Calculated properties

Crystal; Space group; System; Functional; Remark; Result
adsorbate-free (100) surface of Si₀.₅Ge₀.₅ with p(2×2)-ordered tilted dimers; -; "surface Si atom (bonded to 3 Ge, and to N of the adsorbate; 0.4 Å below the adsorbate-free surface's top heavy atom) beside intact adsorbed HfCp(NMe2)3, at a coverage of 0.82/nm²"; r2SCAN on r2SCAN+rVV10 geometries; "one random arrangement of the alloy; partly dissociated, with a bond stretched by over 18%; at best metastable, as a reacted form is lower"; "Si Bader charge (ground state) 0.82 e; final-state Bader charge of Si, including the core-hole charge 0.14 e"
GaAs; -; Ta_Ga defect, charge +1, spin 1/2, about D2d symmetry, nucleus: As with 4 Ga at 2.45 to 2.46 Å, 4.73 Å from the atom with the most spin, mean of 4 alike; HSE; "the isotropic part lacks core polarization; in a test radical the isotropic part was over 25% off the all-electron value"; "⁷⁵As principal hyperfine coupling constant of smallest magnitude 1.91 MHz; arsenic-75 hyperfine tensor eigenvalue with the middle absolute value -2.00 MHz; ⁷⁵As A-tensor principal value A3 (ordered by increasing magnitude) -2.72 MHz"
HfC; Fm-3m; dissolved Y, rich limits set by the pure elements or spontaneous vacancies, ignoring other compounds; PBEsol on r2SCAN geometries; "the same calculation in r2SCAN missed its lab check; this route is in doubt"; "equilibrium activation energy Q for diffusion via Hf vacancies in the Hf-rich limit, measured from its lowest-energy site 12.59 eV; equilibrium activation energy Q for diffusion via Hf vacancies in the C-rich limit, measured from its lowest-energy site 11.37 eV"
a-InGaZnO (In:Ga:Zn = 1:4:1); -; "In atom (bonded to 5 O; 3.83 Å from the defect) at interstitial H (charge -1; as a hydroxyl; nearest metals Ga at 2.4 Å, Ga at 2.5 Å, In at 2.5 Å, Ga at 3.3 Å and Ga at 3.5 Å)"; LAK on r2SCAN geometries; "such values missed their lab check, which had only other elements; a learned potential made the glass; the structure isn't a minimum in HSE06; metals trap two of the electrons, and in HSE06 such forms are almost never as stable as charge +1; includes a lasting rearrangement of the glass"; ¹¹⁵In quadrupolar coupling constant C_Q 173 MHz
Ru(0001) slab with an ordered (2×2) overlayer of O adatoms in threefold hcp positions (¼ monolayer); -; "C atom (bonded to 2 H, N and C; C-N 1.46 Å, C-C 1.53 Å; one of 5 alike) of intact adsorbed Hf(NEt2)4, at a coverage of 0.57/nm²"; r2SCAN on r2SCAN+rVV10 geometries; -; "C Bader charge (ground state) 0.40 e; range of initial-state C 1s core-level shifts among like atoms (max − min) 0.31 eV"
amorphous In-Ga-Zn oxide (In:Ga:Zn = 4:2:3); -; "O atom (neighbours In at 2.08 Å (which has 5 O), Zn at 2.17 Å (4 O), In at 2.17 Å (5 O), In at 2.23 Å (6 O); 2.51 Å from the defect) at an O vacancy (charge 0; the missing O was bonded to 1 In, 1 Ga and 2 Zn; nearest metals Ga at 1.5 Å, Zn at 1.7 Å, Zn at 2.1 Å, In at 2.4 Å and Zn at 3.4 Å)"; HSE06 ΔSCF on r2SCAN geometries; "not checked against measurements; a learned potential made the glass"; ΔEB(O 1s) with respect to the pristine-film O average 0.03 eV
diffusion of the pair of substitutional As and a vacancy on Si sites along the Σ5 (001) twist grain boundary in diamond-cubic Si; -; Q = 0; DD-PBE0; not checked against measurements; migration activation energy Ea,m parallel to [1̄30] 2.38 eV
HfN; Fm3̄m; Sb diffusing by the vacancy mechanism, substituting for N, as a complex with a vacant N site; r²SCAN; -; "Bader atomic charge of antimony in the transition-state configuration -1.49 e; magnetic moment of Sb at the transition state 0 μB; saddle-point relaxation volume 31.5 Å3; closest Sb-Hf contact in the saddle-point configuration 2.52 Å; closest Sb-N contact in the saddle-point configuration 3.03 Å"
amorphous In-Ga oxide (In:Ga = 3:1); -; "O atom (bonded to 4 In; 3.46 Å from the defect) at an O vacancy holding one H (charge +1; as H on metal; the missing O was bonded to 3 In and 1 Ga; nearest metals Ga at 2.0 Å, In at 2.1 Å, In at 2.2 Å, In at 2.4 Å and In at 3.6 Å)"; LAK on r2SCAN geometries; "such values missed their lab check; a learned potential made the glass"; ¹⁷O QCC (C_Q) -1.67 MHz
a-InGaZnO₄ surface at a coverage of 6.9 OH/nm²; -; "band of the skeletal bend at N bonded to two C and Si (the higher in wavenumber of 2 such; one mode per cell) at the reacting site before the step O-H* + O-SiH2(NEt2)* → (O)2SiH2* + HNEt2 (earlier: SiH2(NEt2)2 binds at O-H and loses NEt2 as HNEt2), slab model with a cell area of 1.2 nm²"; rev-vdW-DF2; "not checked against measurements; one small patch, and a learned potential made the glass"; infrared band strength per cell for out-of-plane polarisation 0.8 km/mol
single rhodium adatom at a close-packed step of Ni(100); -; -; r2SCAN+rVV10; this method missed its lab check on barriers; "upper-terrace surface diffusion activation energy, hop mechanism 0.927 eV; energy barrier for hops parallel to the step, at its lower edge 0.559 eV; hopping barrier for interlayer transport down the step, measured from the upper-edge site 1.518 eV; ΔEES for the hopping mechanism, ETS(descent) − ETS(terrace) 0.693 eV; Eex for descent of the step (from the upper edge) 0.823 eV; additional step-edge barrier for exchange descent, taken as descent saddle energy minus terrace saddle energy -0.002 eV"
amorphous SiO2 with 4.1 OH per nm²; -; "band of the Si-O stretch of OH bonded to Si (mixed with the motion of the slab's own bonds; the higher in wavenumber of 2 such; 4 modes per cell) at the reacting site before the step O-H* + O-MoOCl3* → (O)2MoOCl2* + HCl (earlier: MoOCl4 binds at O-H and loses Cl as HCl), 1.5 nm² cell"; GGA-PBEsol; one small patch, and a learned potential made the glass; mean length of the bonds involved in the stretch 1.608 Å
antipolar orthorhombic (Pbca) ZrO2 with Sn on 6.25% of the cation sites; -; clamped to the polar phase's (001) plane at +2% biaxial strain, in its own lowest orientation, one quasi-random Zr30Sn2O64 cell; r2SCAN+rVV10; not checked against measurements; energy relative to the polar o-phase (Pca2_1) film -11.4 meV per formula unit
amorphous In-Zn oxide (In:Zn = 5:1); -; "O atom (bonded to 3 In; 3.15 Å from the defect) at an O vacancy (charge 0; the missing O was bonded to 2 In and 2 Zn; nearest metals In at 1.6 Å, Zn at 1.9 Å, In at 2.2 Å, Zn at 2.7 Å and In at 3.8 Å)"; r²SCAN; "such values missed their lab check; a learned potential made the glass; it may ionize in a larger cell"; "¹⁷O QCC (C_Q) 2.73 MHz; EFG asymmetry parameter η 0.89"
gas-phase dissociative ionization e⁻ + PtMe3(NH2) → PtMe2(NH2)⁺ + CH3 + 2 e⁻; -; -; CCSD(T)//ωB97X-D3(BJ); not checked against measurements; thermodynamic threshold energy at 0 K 9.37 eV
adsorbed SiHCl₂ on CoSi(100) (mixed Co/Si termination, CO precoverage 3.4 nm⁻²); -; periodic surface cell of 1.17 square nanometres; r2SCAN+rVV10//rev-vdW-DF2; "the same calculation in rev-vdW-DF2 missed its lab check on clean surfaces; the slab's lower magnetic state isn't used"; "formation energy relative to HCl(g), SiH₄(g) and H₂(g) -3.40 eV; ΔΔE_ads vs. clean surface (positive = weaker binding) 0.01 eV"